{"compound": "NiLa2SrTe5", "space_group": "P1", "method": "DFT (r2SCAN)", "remark": "the magnetic order is undecided", "largest atomic moment [μB]": 1.09, "magnetisation [T]": 0.04, "size of the spin polarisation at Fermi level [%]": 49}